DFT results

rVV10 gives a neutral vacancy on the Se sublattice (site 2 of 2) in trigonal Nb2WSe2Te4 [P3m1, trigonal] (relative to the pure elements, supercell of 36 atoms) an energy of formation of 3.6 eV.